DFT results

## TaIr3 in R-3m, (0001) surface, 17.8 Å film
rev-vdW-DF2 results
mean density of states in a window of roughly ±0.2 eV centred on E<sub>F</sub>: 0.566 states/eV per atom